Computed values

| compound | symmetry | case | method | surface energy σ [J m-2] |
|---|---|---|---|---|
| Sc2Ti2Ge2N | I4/mmm | (100) surface, 4.0 Å film | GGA-PBEsol | 1.74 |